underdense amorphous InGaZnO₄ of density 5.53 g/cm³, In atom (bonded to 6 O at 2.08 to 2.60 Å), quenched, defect-free, sample ID 3 | r2SCAN (remark: such values missed their lab check, which had only other elements; a learned potential made the glass) | ¹¹⁵In quadrupole coupling C_Q (eQV_zz/h) 144 MHz | asymmetry η_Q of the quadrupole coupling tensor 0.81